DFT results

| Crystal | System | Theory | Remark | Thermochemical threshold energy at 0 K [eV] |
|---|---|---|---|---|
| gas-phase dissociative ionization e⁻ + InH(OMe)2 → In(OMe)2 + H⁺ + 2 e⁻ | - | CCSD(T)//ωB97X-D3(BJ) | not checked against measurements | 16.52 |
| gas-phase dissociative electron attachment e⁻ + BH2(NMe2) → BH(NMe2)⁻ + H | - | PBE0-D3(BJ)//ωB97X-D3(BJ) | not checked against measurements | 4.56 |
| gas-phase electron-impact dissociative ionization e + CFClI → CFI⁺ + Cl + 2e | - | ωB97M-V//ωB97X-D3(BJ) | not checked against measurements | 12.04 |
| the gas-phase dissociative ionization e⁻ + IrBr(CO)2 → Ir(CO)2⁺ + Br + 2 e⁻ | - | PBE0-D3(BJ)//ωB97X-D3(BJ) | not checked against measurements; a ground state's spin is unsure | 11.94 |
| gas-phase DEA channel Zn(SH)2 + e⁻ → Zn(SH) + SH⁻ | - | PBE0-D3(BJ)//ωB97X-D3(BJ) | not checked against measurements | 1.33 |
| dissociative electron attachment to gas-phase AlCl2(NC4H8) producing AlCl2⁻ and NC4H8 | ligand: pyrrolidino | CCSD(T)//ωB97X-D3(BJ) | not checked against measurements | 1.70 |
| ionizing collision of an electron with a free C2F5Br molecule producing CF3CFBr + F⁺ + 2e | parent molecule: bromopentafluoroethane | ωB97M-V//ωB97X-D3(BJ) | - | 22.40 |
| gas-phase dissociative electron attachment e⁻ + Sb(OEt) → Sb⁻ + OEt | - | CCSD(T)//ωB97X-D3(BJ) | not checked against measurements; a structure keeps a stray imaginary mode | 1.47 |
| the gas-phase ion-pair formation e⁻ + RhHCl2 → RhCl2⁺ + H⁻ + e⁻ | - | CCSD(T)//ωB97X-D3(BJ) | not checked against measurements; a ground state's spin is unsure | 11.78 |
| gas-phase ion-pair formation e⁻ + V(O)Me2 → V(O)Me⁺ + CH3⁻ + e⁻ | - | B2GP-PLYP-D3(BJ)//ωB97X-D3(BJ) | not checked against measurements | 10.17 |
| the gas-phase dissociative ionization e⁻ + 1-C4H8 → C2H5 + C2H3⁺ + 2 e⁻ | parent molecule: 1-butene | PBE0-D3(BJ)//ωB97X-D3(BJ) | - | 12.83 |
| gas-phase dissociative ionization e⁻ + GeH2(OMe) → GeH(OMe) + H⁺ + 2 e⁻ | - | CCSD(T)//ωB97X-D3(BJ) | not checked against measurements | 15.35 |